DFT results

r2SCAN run on tetragonal Hf₂FeIr (P4/mmm) finished: imaginary dielectric function ε_2 (interband only) at 0.5 eV = 48, imaginary dielectric function ε_2 (interband only) at 0.75 eV = 33, imaginary dielectric function ε_2 (interband only) at 1 eV = 25, imaginary dielectric function ε_2 (interband only) at 1.25 eV = 20, imaginary dielectric function ε_2 (interband only) at 1.5 eV = 17, imaginary dielectric function ε_2 (interband only) at 2 eV = 17
r2SCAN run on CrRu2Ir (P4/mmm) finished: imaginary dielectric function ε_2 (interband only) at 0.5 eV = 62, imaginary dielectric function ε_2 (interband only) at 0.75 eV = 49, imaginary dielectric function ε_2 (interband only) at 1 eV = 65, imaginary dielectric function ε_2 (interband only) at 1.25 eV = 59, imaginary dielectric function ε_2 (interband only) at 1.5 eV = 39, imaginary dielectric function ε_2 (interband only) at 2 eV = 39
r2SCAN run on tetragonal ScMgTi₂N (P4/mmm) finished: imaginary dielectric function ε_2 (interband only) at 0.5 eV = 27, imaginary dielectric function ε_2 (interband only) at 0.75 eV = 32, imaginary dielectric function ε_2 (interband only) at 1 eV = 32, imaginary dielectric function ε_2 (interband only) at 1.25 eV = 24, imaginary dielectric function ε_2 (interband only) at 1.5 eV = 18, imaginary dielectric function ε_2 (interband only) at 2 eV = 19
r²SCAN+rVV10 run on tetragonal KLiSe₂ (I4̄2d) finished: imaginary dielectric function ε_2 (interband only) at 0.5 eV = 0.36, imaginary dielectric function ε_2 (interband only) at 0.75 eV = 0.10, imaginary dielectric function ε_2 (interband only) at 1 eV = 0.08, imaginary dielectric function ε_2 (interband only) at 1.25 eV = 0.24, imaginary dielectric function ε_2 (interband only) at 1.5 eV = 0.24, imaginary dielectric function ε_2 (interband only) at 2 eV = 0.19